{"formula": "GeSi2O6", "sg": "C222", "xc": "WC", "theoretical VBM–CBM gap [eV]": 4.42}
{"formula": "InSSbTe2", "case": "2D slab", "xc": "MACE-MPA-0 (machine-learned potential)", "remark": "without LO-TO splitting", "highest Γ-point phonon frequency [1/cm]": 208}